Simulation summary

With DFT (r2SCAN), we obtain for monoclinic K2HgCl4 (010) (C2/m) (8.3 Å thick) a surface energy per unit area of 0.2 J/m2.
Calculations on triclinic Rb2AgPS4 (100) (P-1) (11.5 Å thick) with hybrid DFT (HSE06) yield a surface energy per unit area of 0.2 J/m2.
With r2SCAN+SOC, we obtain for hexagonal YbZnSn (10-10) (P63mc) (4.0 Å thick) (remark: doubtful: it includes the strain energy of another functional's geometry) a surface energy per unit area of 1.1 J/m2.
With DFT (r2SCAN), we obtain for tetragonal BaZrIr (100) (P4/nmm) (14.0 Å thick) a surface energy per unit area of 1.0 J/m2.
Calculations on tetragonal ZrIr2 (001) (I41/amd) (18.5 Å thick) with HISS (remark: doubtful: it includes the strain energy of another functional's geometry) yield a surface energy per unit area of 2.9 J/m2.
Calculations on tetragonal K2NaTiOF5 (100) (I4mm) (11.7 Å thick) with DFT (PBEsol) yield a surface energy per unit area of 0.4 J/m2.
Calculations on trigonal IrPt2 (10-10) (P-3m1) (21.5 Å thick) with r2SCAN+SOC yield a surface energy per unit area of 2.0 J/m2.
Calculations on rhombohedral TiIr2RhAl4 (11-20) (R-3m) (6.4 Å thick) with HISS (remark: not the ground state; doubtful: it includes the strain energy of another functional's geometry) yield a surface energy per unit area of 1.9 J/m2.
Calculations on monoclinic bismuth niobate (010) (C2/c) (16.8 Å thick) with DFT (r2SCAN) yield a surface energy per unit area of 0.9 J/m2.
With DFT (PBEsol), we obtain for trigonal MnFe2Ni (11-20) (P3m1) (6.1 Å thick) (remark: doubtful: the cells may differ in a second way, such as a distortion that only some of them made, so their differences needn't come from the stated change) a surface energy per unit area of 3.1 J/m2.
With SevenNet-l3i5 (machine-learned potential), we obtain for tetragonal TiAg4 (100) (I4/m) (9.6 Å thick) a surface energy per unit area of 1.3 J/m2.
With MACE-MPA-0 (machine-learned potential), we obtain for D022-TiNi3 (100) (5.3 Å thick) a surface energy per unit area of 2.3 J/m2.